First-principles data

With DFT (r2SCAN), we obtain for Co substituting for Li in LiScHf2O6 in R3 (1 in 4) a net magnetic moment of the simulation cell (spin only) of 2 μB and a highest spin magnetic moment among all atomic sites of 1.968 μB.
With N12, we obtain for a v(Na)⁰ center (site 3 of 4) in CoNa4O4 in P-1 (36-atom cell) (remark: not the ground state; doubtful: the moment doesn't fit the electron count, so bands are partly filled on this k-mesh) a net magnetic moment of the simulation cell (spin only) of 9.925 μB and a highest spin magnetic moment among all atomic sites of 2.825 μB.
With DFT (LDA), we obtain for a C(O) center (site 5 of 5) in Y2GeO5 in C2/c (1 in 20) a net magnetic moment of the simulation cell (spin only) of 2 μB and a highest spin magnetic moment among all atomic sites of 0.756 μB.
With DFT-PBEsol, we obtain for a P(O) center (site 2 of 2) in Ta2MgO6 in P42/mnm (1 in 24) a net magnetic moment of the simulation cell (spin only) of 1 μB and a highest spin magnetic moment among all atomic sites of 0.432 μB.
With WC, we obtain for a S(F) center (site 3 of 3) in Sn2BaF5I in Pmma (1 in 20) (remark: doubtful: the moment doesn't fit the electron count, so bands are partly filled on this k-mesh) a net magnetic moment of the simulation cell (spin only) of 0.660 μB and a highest spin magnetic moment among all atomic sites of 0.124 μB.
Calculations on a Sb(Si) center in Al3MnSc3Si2 in P31m (1 in 6) with hybrid DFT (HSE06) (remark: not the ground state; doubtful) yield a net magnetic moment of the simulation cell (spin only) of 7.964 μB.
Calculations on a vanadium atom occupying a Zr lattice site in ordered Zr0.75Ti0.25Se2 in R-3m (1 in 6) with r2SCAN+D3(BJ) (remark: doubtful: the moment doesn't fit the electron count, so bands are partly filled on this k-mesh) yield a net magnetic moment of the simulation cell (spin only) of 1.202 μB and a highest spin magnetic moment among all atomic sites of 1.465 μB.
Calculations on an Ir(Al) center in AlN (1 in 24) with r2SCAN-L yield a net magnetic moment of the simulation cell (spin only) of 2 μB.
Calculations on a Ti(Ga) center in chalcopyrite GaAgS2 (1 in 8) with DFT-PBEsol yield a net magnetic moment of the simulation cell (spin only) of 0.924 μB and a highest spin magnetic moment among all atomic sites of 0.689 μB.
With DFT (r2SCAN), we obtain for an Ag(Ga)⁰ center in GaAgSe2O8 in C2/m (48-atom cell) a net magnetic moment of the simulation cell (spin only) of 2 μB and a highest spin magnetic moment among all atomic sites of 0.624 μB.
With r2SCAN+rVV10, we obtain for C substituting for N in KTaN2 in I-42d (1 in 16) a net magnetic moment of the simulation cell (spin only) of 1 μB and a highest spin magnetic moment among all atomic sites of 0.427 μB.
Calculations on a Sn(Sb) center in AlCdSbSe in R3m (1 in 16) with DFT (LDA) (remark: doubtful) yield a net magnetic moment of the simulation cell (spin only) of 0.004 μB and a highest spin magnetic moment among all atomic sites of 0.001 μB.
Calculations on a Se(Cl) center in YH2Cl in P6/mmm (25% Se) with DFT (r2SCAN) (remark: doubtful) yield a net magnetic moment of the simulation cell (spin only) of 0.440 μB and a highest spin magnetic moment among all atomic sites of 0.240 μB.
With DFT-PBEsol, we obtain for a Rh(Ni) center in NiBa3O4 in R-3c (1 in 4) a net magnetic moment of the simulation cell (spin only) of 5 μB and a highest spin magnetic moment among all atomic sites of 1.232 μB.
Calculations on a Hg(Al) center in sodalite-type Al6Ca4O13 (1 in 12) with PBEsol+D3(BJ) yield a net magnetic moment of the simulation cell (spin only) of 1 μB and a highest spin magnetic moment among all atomic sites of 0.118 μB.
With DFT (r2SCAN), we obtain for a N(O) center in IrBa2O4 in P4/mmm (1 in 16) (remark: not the ground state) a net magnetic moment of the simulation cell (spin only) of 9 μB and a highest spin magnetic moment among all atomic sites of 1.346 μB.
Calculations on a v(O)⁰ center (next to 2 Co, 1 Fe and 1 Ni) in NiFeCoO4 in Imma (28-atom cell) with r2SCAN+rVV10 (remark: doubtful: the moment doesn't fit the electron count, so bands are partly filled on this k-mesh) yield a net magnetic moment of the simulation cell (spin only) of 35.2 μB and a highest spin magnetic moment among all atomic sites of 3.792 μB.
With DFT (r2SCAN), we obtain for a neutral Li interstitial in Ba2MgF6 in P-3m1 (27-atom cell) (remark: doubtful) a net magnetic moment of the simulation cell (spin only) of 0.170 μB and a highest spin magnetic moment among all atomic sites of 0.010 μB.
With DFT-PBEsol, we obtain for a Pb(Na) center in BeNaAs in P63/mmc (1 in 8) (remark: doubtful) a net magnetic moment of the simulation cell (spin only) of 0.368 μB and a highest spin magnetic moment among all atomic sites of 0.034 μB.
Calculations on a Ta(Sn) center (next to 2 S and 4 Se) in ordered Sn0.75Ge0.25S0.75Se1.25 in Pm (1 in 6) with r2SCAN+D3(BJ) (remark: doubtful: the moment doesn't fit the electron count, so bands are partly filled on this k-mesh) yield a net magnetic moment of the simulation cell (spin only) of 0.504 μB and a highest spin magnetic moment among all atomic sites of 0.142 μB.
With DFT-PBEsol, we obtain for a Sr(Na) center (site 2 of 2) in SnCdNa2S4 in I-4 (1 in 8) (remark: doubtful) a net magnetic moment of the simulation cell (spin only) of 0.430 μB and a highest spin magnetic moment among all atomic sites of 0.034 μB.
With DFT (LDA), we obtain for a neutral Ti vacancy in CdTiO3 in Pmc21 (40-atom cell) a net magnetic moment of the simulation cell (spin only) of 4.001 μB and a highest spin magnetic moment among all atomic sites of 0.640 μB.
Calculations on a Co(Mn) center in MnRb3H5 in I4/mcm (1 in 4) with AM05 (remark: not the ground state) yield a net magnetic moment of the simulation cell (spin only) of 18 μB and a highest spin magnetic moment among all atomic sites of 4.126 μB.
Calculations on a Rh(Co) center in full-Heusler Co2FeGe (1 in 16) with rMS-RPBEl yield a net magnetic moment of the simulation cell (spin only) of 47.52 μB and a highest spin magnetic moment among all atomic sites of 3.071 μB.
Calculations on a Rh(Zn) center in cubic spinel Ga2ZnO4 (12.5% Rh) with DFT (r2SCAN) yield a net magnetic moment of the simulation cell (spin only) of 3 μB and a highest spin magnetic moment among all atomic sites of 2.017 μB.
With DFT (LDA), we obtain for a Te(I) center in NbSe2IBr in P-1 (1 in 6) a net magnetic moment of the simulation cell (spin only) of 0.997 μB and a highest spin magnetic moment among all atomic sites of 0.221 μB.
Calculations on S substituting for N in C3N in Cmmm (25% S) with DFT (LDA) yield a net magnetic moment of the simulation cell (spin only) of 0.930 μB and a highest spin magnetic moment among all atomic sites of 0.496 μB.
With DFT-PBEsol, we obtain for Al substituting for Ge in Ti2GeO6 in C2/c (1 in 4) a net magnetic moment of the simulation cell (spin only) of 1 μB and a highest spin magnetic moment among all atomic sites of 0.160 μB.
With DFT (r2SCAN), we obtain for As substituting for O (site 3 of 3) in Ba5Ta4O15 in P-3m1 (1 in 15) (remark: doubtful) a net magnetic moment of the simulation cell (spin only) of 0.125 μB and a highest spin magnetic moment among all atomic sites of 0.059 μB.
With DD-RSH-CAM, we obtain for a Ti(Al) center (site 3 of 4) in ordered AlP0.25As0.75 in Pmn21 (1 in 16) a net magnetic moment of the simulation cell (spin only) of 1 μB and a highest spin magnetic moment among all atomic sites of 0.855 μB.
Calculations on a neutral H vacancy (site 1 of 2) in H3CuZnO3Cl in P21/m (36-atom cell) with PBEsol+U yield a net magnetic moment of the simulation cell (spin only) of 3 μB and a highest spin magnetic moment among all atomic sites of 0.677 μB.
With r2SCAN+rVV10, we obtain for a Ta(Bi) center in α-Bi2Te3 (1 in 14) a net magnetic moment of the simulation cell (spin only) of 2 μB and a highest spin magnetic moment among all atomic sites of 1.180 μB.